## dinickel boride (I4/mcm), substitutional Cu on the Ni site, 1 in 16
DFT (PBEsol) results
density of states within about 0.4 eV of the Fermi level: 0.571 states/eV per atom